Simulation summary

According to PBEsol, TiPdPt (P63/mmc, No. 194) has a calculated bandgap energy of 0.0 eV.
According to r2SCAN, SnTaNbS4O2 (Cm, No. 8) has a ΔHf of -1.5 eV atom⁻¹.